Simulation summary

1. tetragonal lithium manganese arsenide (LiMnAs) in P4/nmm: r²SCAN+rVV10 density 4.23 g/cm^3, cohesive energy of the solid 3.41 eV per atom; vs measured: density 4.02 g/cm³ (LiMnP type, measured density)
2. hexagonal Ca-La-Sn compound Ca3La2Sn3 in P6_3/mcm: r²SCAN+rVV10 density 4.63 g/cm^3, decomposition energy (negative if stable) 35 meV/atom, cohesive energy of the solid 4.01 eV per atom, D(E_F) 0.14 per eV per atom